Simulation summary

According to HSE06 on r²SCAN geometries, an O atom (bonded to 2 In, 1 Ga and 1 Zn; 2.61 Å from the defect) at interstitial H (charge -1; as H on metal; nearest metals Zn at 1.6 Å, Ga at 1.7 Å, Zn at 3.0 Å, Zn at 3.2 Å and Ga at 3.3 Å) in amorphous InGaZnO4 (remark: such values missed their lab check; a learned potential made the glass; usually not the lowest form at this charge) has a ¹⁷O quadrupole coupling C_Q (eQV_zz/h) of 1.94 MHz.